Calculated properties

AlTlS2 (C2/c, #15) was studied in r²SCAN+rVV10, where its E_f equals -1.04 eV per atom.